First-principles data

| Compound | Space group | System | Method | Remark | Result |
|---|---|---|---|---|---|
| aqueous reaction of water with the SiO$_2$ model cluster SiF$_3$-OSi(OH)$_2$F that breaks the Si–O bond | - | associative reaction in pure water with 3 more waters included explicitly, alternative to the lowest route found | PBE0-D3(BJ)/SMD//B3LYP-D4 | this method missed its lab check | Gibbs free energy barrier at 25 °C (largest rise from the reactants or any preceding minimum) 28.5 kJ mol⁻¹ |
| reaction of the H$_2$PO$_4$⁻ anion with Si(OH)$_2$F–OSi(OH)$_3$ (model compound for SiO$_2$) that cleaves the Si–O linkage in water | - | plus 3 explicit H2O, etchant conc. 1 M, proceeding associatively | ωB97M-V/SMD//B3LYP-D4 | this method missed its lab check | Gibbs free energy barrier at 25 °C (largest rise from the reactants or any preceding minimum) 50.3 kJ mol⁻¹; log10 of the per-bond transition state theory rate in s⁻¹ at 25 °C in 1 M etchant 4.0; log_10 of the per-bond second-order Eyring rate constant (M⁻¹ s⁻¹) at 25 °C in the dilute limit 7.1 |
| initially bare TiN(100) in which 11.2 N per nm² have been substituted by O | - | removal of one surface atom as TiO2(g), simulation cell with a 0.71 nm² cross-section parallel to the surface | r2SCAN+rVV10 | not checked against measurements; an upper bound; the slab may be too thin | E$_{removal}$ (easiest site found, any ligands from the surface) 8.87 eV |
| gaseous O2CH | - | name: the neutral radical of the formato ligand | ωB97X-D3(BJ) | - | mode 1 harmonic frequency (6 modes sorted low to high) 340 cm^-1; mode 2 harmonic frequency (6 modes sorted low to high) 924 cm^-1; mode 3 harmonic frequency (6 modes sorted low to high) 1020 cm^-1; mode 4 harmonic frequency (6 modes sorted low to high) 1189 cm^-1; mode 5 harmonic frequency (6 modes sorted low to high) 1819 cm^-1; mode 6 harmonic frequency (6 modes sorted low to high) 2625 cm^-1 |
| HF* ⟶ F* + H* at the Si-terminated RhSi(011) surface (MnP structure, lattice constants b < a < c) | - | - | harmonic transition-state theory on optB88-vdW//rev-vdW-DF2 | the same calculation in rev-vdW-DF2 missed its lab check on barriers | log10 of the forward rate coefficient in s⁻¹ at 200 °C 10.5; log10 of the forward rate coefficient in s⁻¹ at 300 °C 10.7; log10 of the forward rate coefficient in s⁻¹ at 400 °C 10.8; log10 of the backward rate constant in site⁻¹ s⁻¹ at 300 °C and unit coverages -2.8; log10 of the reactive uptake coefficient per gas-surface collision at T = 300 °C -0.6 |
| gas-phase reaction BH2(NHtBu) → BH2 + NHtBu | - | - | a collision-limit estimate on CCSD(T)//PBE0-D3(BJ) | not checked against measurements | upper bound on log10(k∞/s⁻¹) at 200 °C -43.2; upper bound on log10(k∞/s⁻¹) at 300 °C -32.3; upper bound on log10(k∞/s⁻¹) at 400 °C -24.5 |
| amorphous InGaZnO$_4$ with a low mass density of 5.24 g cm⁻³ | - | Ga atom (bonded to 4 O; 3.91 Å from the defect) at interstitial H (charge -1; as H on metal; nearest metals In at 1.8 Å, Zn at 2.7 Å, Zn at 2.7 Å, Ga at 2.9 Å and Ga at 3.3 Å) | LAK on r2SCAN geometries | such values missed their lab check; a learned potential made the glass; usually not the lowest form at this charge | ⁷¹Ga quadrupolar coupling constant C_Q 12.1 MHz |
| amorphous C$_{96}$H$_{54}$ (a-C:H, [H] = 36 at.%) | - | one HCl molecule, at the minimum-energy site of one simulation cell, centre 2.66 Å from the closest atom of the guest-free glass, closest contact H···C = 1.99 Å | r2SCAN on r2SCAN+rVV10 geometries | not checked against measurements; the glass is a bond-switching model; for the intact gas, which may also react with the glass | solution energy (relative to the free gas, negative if bound) -0.31 eV |
| a stack of MoS2, WS2 and MoS2 (bottom to top) in AbA BaB AbA stacking | - | sites lettered from the bottom, anions in capitals, strained to a common lattice | rev-vdW-DF2 with spin-orbit coupling | not checked against measurements | projected weight of the lowest-energy conduction band state on layer 2 from the bottom 42 %; projected weight of the lowest-energy conduction band state on layer 3 from the bottom 29 % |
| Si | Fd-3m | interstitial Fe at the 90° Shockley partial, Burgers vector 1/6⟨112⟩, line along ⟨110⟩, glide plane (111), core structure: glide set, with the double-period reconstruction, one defect per 15.4 Å of line | DFT-r2SCAN | this method missed its lab check | binding energy to the dislocation (positive = attractive) at a Fermi level 0.07 eV above the VBM 0.20 eV; binding energy to the dislocation (positive = attractive) at a Fermi level 0.59 eV above the VBM 0.22 eV |
| (110) NiF$_2$ | - | reaction Ni* + 2 F* + 2 Al(CH3)3(g) → Ni vacancy + Ni(CH3)2(g) + 2 AlF(CH3)2(g) at a top Ni atom (originally bonded to 5 F), simulation cell with a 1.20 nm² cross-section parallel to the surface | rev-vdW-DF2//r2SCAN+rVV10 | r2SCAN+rVV10 missed its lab check on which materials etch; another spin state is close in energy | overall reaction energy per atom removed 1.65 eV |
| Gd-doped zinc-blende GaN (25% of cations replaced) | - | fully relaxed Ga$_{36}$Gd$_{12}$N$_{48}$ supercell, one special quasi-random structure | HSE06 on r2SCAN+rVV10 geometries | not checked against measurements | ΔE relative to wurtzite 80.3 meV per formula unit |
| a-SiO$_2$ with 4.1 OH/nm² | - | reaction O-Si(OEt)3* + H2O → O-Si(OH)(OEt)2* + EtOH (co-reactant's ligand exchange; following O-H* + Si(OEt)4 → O-Si(OEt)3* + EtOH; the grafted Si is bonded to one O of the surface), cell cross-section 1.45 nm² parallel to the surface | ωB97M-V//r2SCAN+rVV10 with a CCSD(T) cluster correction | r2SCAN+rVV10 missed its lab check on barriers; a higher saddle may lie on the way; a lower path may exist; one patch of a glass that a learned potential made | activation energy from the adsorbed state 1.29 eV; energy of the transition state above the separated reactants 0.82 eV; reverse activation energy from the adsorbed products 0.78 eV |
| freestanding (001)-oriented Hf$_{0.5}$Zr$_{0.5}$O$_2$ thin film 6 cation layers thick, cut from the ferroelectric orthorhombic Pca2_1 phase | - | polar axis along c, alternating Hf/Zr layers, uptake of 2 HCl per 26 Å² on each face, face polarity labels taken from the as-cut slab | r2SCAN on r2SCAN+rVV10 geometries | not checked against measurements; the film left that phase as it relaxed, and what it became depends on the search; rough, as the bare film leaves this phase | energy of adsorption on the initially bare film, per HCl (negative when energetically favoured) -1.445 eV |
| baddeleyite-type HfO$_2$ | - | complex of hydrogen in an interstitial position and nitrogen in an interstitial position, charge -1, spin 1/2, about C1 symmetry, nucleus: O with 1 N at 2.06 Å, 3 Hf at 2.09 to 2.15 Å and 1 H at 2.26 Å, 2.06 Å from the atom with the most spin | DFT-HSE06 | this charge is never the stable one | p contribution to the site's PAW-sphere spin magnetisation 0.296 electrons |
| nitrogen loss from adsorbed CH$_2$C(CH)N (CH$_2$C(CH)N* → CH$_2$CCH* + N*) on the Ni/Si-terminated NiSi(010) slab with bulk axes b < a < c | - | - | r2SCAN+rVV10//rev-vdW-DF2 | the same calculation in rev-vdW-DF2 missed its lab check | E$_a$ from the adsorbed reactant 1.48 eV |
| amorphous mixed oxide of indium, gallium and zinc in the atomic proportions 1:1:2 | - | O atom (bonded to 1 In, 2 Ga and 1 Zn; 2.87 Å from the defect) at interstitial H (charge -1; as a hydroxyl; nearest metals Ga at 2.5 Å, In at 2.7 Å, Ga at 2.8 Å, In at 3.0 Å and Zn at 3.1 Å) | DFT-r2SCAN | not checked against measurements; a learned potential made the glass; the structure isn't a minimum in HSE06; metals trap two of the electrons, and in HSE06 such forms are almost never as stable as charge +1; includes a lasting rearrangement of the glass; without the cell's charged background, about 0.2 eV higher per unit of positive charge; with the core hole its sign may differ | O 1s binding energy shift in the initial-state approximation, relative to the O mean in the pristine film 0.81 eV; initial-state O 1s core-level binding energy shift relative to the same atom in the defect-free structure 0.21 eV |
| TiP-type HfP | - | - | rev-vdW-DF2 | - | highest phonon wavenumber, LO-TO splitting not included 405 cm^-1; E$_{ZPE}$ 0.042 eV/atom; molar vibrational entropy at 298 K (per mole of formula units) 57.2 J/(mol K) |
| reaction W(C$_6$H$_6$)(CO)$_3$(g) + e⁻ → W(C$_6$H$_6$)(CO)$_2$⁻(g) + CO⁺(g) + e⁻ | - | - | r2SCAN-D4//ωB97X-D3(BJ) | not checked against measurements | E$_{th}$ (thermochemical, 0 K) 15.15 eV |
| reaction Rh(acac)3* → Rh(CH3C(O)CHC(CH2)O)(acac)2* + H* on Rh(111) precovered with 1.3 acac per nm² | - | 1.57 nm² cell, acac: acetylacetonate | r2SCAN+rVV10//rev-vdW-DF2 | the same calculation in rev-vdW-DF2 missed its lab check on clean surfaces' barriers; the slab's lower magnetic state isn't used | E$_a$ from the adsorbed reactant 0.32 eV; transition-state destabilisation relative to the clean surface, both energies referenced to the gas (positive = less stable) 0.68 eV |
| hydroxylated m-ZrO$_2$($\bar{1}$11), bridging OH coverage 4.5 nm⁻² | - | reaction O-H* + HfCp2Cl2 → O-Hf(C5H5)Cl2* + CpH (HfCp2Cl2 = dichlorobis(cyclopentadienyl)hafnium), 1.33 nm² supercell, gas pressure 10 Pa | transition-state theory on optB88-vdW//r2SCAN+rVV10 | r2SCAN+rVV10 missed its lab check on sticking probabilities; a higher saddle may lie on the way; a lower path may exist; includes a rearrangement of the surface; other bonds change too; with estimated vibrations | Arrhenius activation energy of the surface reaction starting from the adsorbed state at 250 °C 1.10 eV; log10 of the rate constant from the adsorbed state in s⁻¹ at 250 °C 1.7 |
| the reaction CNH2* → CNH* + H* on Ir(111) | - | - | r2SCAN+rVV10//rev-vdW-DF2 | not checked against measurements | ΔE of reaction with adsorbates at infinite separation 0.44 eV |
| Cu(111) (clean surface) | - | tetrakis(dimethylamido)hafnium adsorbed on a full inhibitor layer of iodoethane (bound by EtI → C2H5* + I*; 2.7 per nm²), cell footprint 1.48 nm² | transition-state theory on rev-vdW-DF2//r2SCAN+rVV10 | not checked against measurements; with estimated vibrations | decadic logarithm of the molecular desorption rate constant in s⁻¹ at 150 °C 12.9 |
| the reaction AlH(CH3)2Cl* + TiCl3* → Ti(CH3)Cl3* + AlH(CH3)Cl* on Al-terminated γ-TiAl(110) | - | - | RPBE//rev-vdW-DF2 | this method puts whole depositions too far uphill; a bond is so stretched that an adsorbate may be little more than its pieces; may include the slab's own magnetism | ΔE of reaction with adsorbates at infinite separation -0.43 eV |
| reaction Ru(C6H6)(chd)* → Ru(chd)* + C6H6* on Al-terminated RuAl(100) | - | chd: 1,3-cyclohexadiene | RPBE//rev-vdW-DF2 | only an estimate, as no saddle converged; the reactant is unbound in this method, so this means little | E$_a$ from the adsorbed reactant 1.64 eV |
| bare Ru(0001) | - | Hf(NO3)4 adsorbed on a full inhibitor layer of aniline (bound by aniline → C6H6N* + ½ H2; 1.9 per nm²), 1.57 nm² cell | r2SCAN+rVV10 | not checked against measurements | non-dissociative adsorption energy (negative if bound) -3.63 eV |
| amorphous oxide of In and Ga in the atomic ratio 3:1 | - | In atom (bonded to 6 O at 2.14 to 2.27 Å), sample 3, generated by quenching, no defect introduced | LAK on r2SCAN geometries | such values missed their lab check, which had only other elements; a learned potential made the glass | indium-115 quadrupolar coupling C_Q -135 MHz |
| a shorted capacitor of polar (Pca21) Hf0.5Zr0.5O2 (111) between Ru(0001) electrodes | - | 6 cation planes thick, ordered alloy, hcp Ru strained to fit the film, abrupt single-domain model, polarization counted from cubic fluorite, polarized from bottom to top, with one O vacancy just above cation plane 4 from the bottom (by its place in the cubic fluorite), on a site that is threefold in the bulk, one per 45 Å², neutral cell | RPBE on r2SCAN+rVV10 geometries | not checked against measurements; an energy is sensitive to spin | vacancy formation energy E$_f$ (O$_2$ reference at 0 K, no correction) 5.60 eV |
| amorphous mixed oxide of indium, gallium and zinc in the atomic proportions 4:1:1 | - | O atom (bonded to 2 In and 1 Ga; 2.84 Å from the defect) at interstitial H (charge -1; as a hydroxyl; nearest metals In at 2.4 Å, Zn at 2.6 Å, In at 2.8 Å, In at 2.8 Å and In at 3.1 Å) | LAK on r2SCAN geometries | such values missed their lab check; a learned potential made the glass; metals trap two of the electrons, and in HSE06 such forms are almost never as stable as charge +1; includes a lasting rearrangement of the glass | ¹⁷O quadrupolar coupling constant C_Q 5.30 MHz |
| amorphous Ga2O3 | - | Ga atom (bonded to 6 O; to 5 O without the defect; 3.71 Å from the defect) at an O vacancy holding one H (charge +1; as H on metal; the missing O was bonded to 3 Ga; nearest metals Ga at 1.9 Å, Ga at 2.2 Å, Ga at 2.3 Å, Ga at 3.3 Å and Ga at 3.7 Å) | LAK on r2SCAN geometries | such values missed their lab check; a learned potential made the glass | ⁷¹Ga quadrupolar coupling constant C_Q 13.4 MHz |
| transition state of the gas-phase ligand exchange Ni(CH2CHCH2)Cp + SiH2Cl2 → NiHCp + SiHCl2CH2CHCH2 | - | on the triplet potential energy surface | ωB97X-D3(BJ) | - | r(Si–C) for the bond being formed 2.08 Å; Si–C Mayer bond order (forming bond) 0.70 |
| 4H-SiC | - | complex of a boron substitutional on silicon and oxygen in an interstitial position, 4H polytype, charge 0, spin 1/2, on the hexagonal site of Si, about C1 symmetry, nucleus: Si with 4 C at 1.87 to 1.89 Å, 4.52 Å from the atom with the most spin | DFT-HSE06 | the isotropic part lacks core polarization | ²⁹Si HFC A$_{xx}$ (principal value of smallest magnitude) -8.60 MHz; ²⁹Si principal hyperfine coupling constant (intermediate in magnitude) -8.87 MHz; ²⁹Si A-tensor eigenvalue of greatest magnitude -13.5 MHz |